{"compound": "F8H6Mg", "space_group": "P-3", "method": "r²SCAN+rVV10", "E_f [eV/atom]": -2.10}
{"compound": "I3OW", "space_group": "P4_2/mnm", "method": "r²SCAN+rVV10", "magnetic moment per atom [μB per atom]": 0.00}
{"compound": "FeH2MnO4", "space_group": "Pmn2_1", "method": "DFT (r2SCAN)", "maximum local magnetic moment [μ_B]": 3.73, "saturation magnetisation μ_0M_s [T]": 0.00, "FM stabilisation energy against the most favourable competing order [meV per magnetic atom]": -134}
{"compound": "BaNaSb", "space_group": "Pnma", "method": "hybrid DFT (HSE06)", "calculated Eg (direct) [eV]": 1.44}